DFT results

Formula	Space group	Case	Theory	Remark	E_form (EF at midgap) [eV]	Lowest-formation-energy charge state at midgap [e]
GaAl3P4	P-43m	molybdenum incorporated on the gallium sublattice, ordered alloy, chemical potentials referenced to the elemental phases	rev-vdW-DF2 with HSE06 band edges	not checked against measurements	2.77	1
HfZrO4	Cmmm	chromium incorporated on the zirconium sublattice, μi = μi(pure element) for every species	rev-vdW-DF2 with HSE06 band edges	not checked against measurements	4.93	-1
Si2CN4	Aea2	chromium incorporated on the silicon sublattice, μi = μi(pure element) for every species	rev-vdW-DF2 with HSE06 band edges	not checked against measurements	2.87	0.00